DFT results

compound, symmetry, case, theory, calculated smallest valence-to-conduction band gap at the same k-point [eV]
orthorhombic ordered In0.75Ga0.25P0.5As0.5, "Amm2, no. 38", -, GW (G₀W₀@HSE06), 0.976
orthorhombic Li2CdGeS2Te2, "Fmm2, no. 42", -, HSE, 1.309
tetragonal Al2CTe, "I-42d, no. 122", -, DD-r2SCANH, 1.562
LaAgOS, Cmme, on the lattice of LaAuOS, HSE, 2.703